r2SCAN+rVV10 run on hexagonal La2O3 (0001), bare before modification, with 0.8 O/nm² substituted by 2 Br each, 1.20 nm² supercell (remark: from a provisional projection) finished: mean Br-La ICOHP (added Br bonded to 3 La) = -1.94 eV, mean Br-La bond order ICOBI (added Br bonded to 3 La) = 0.34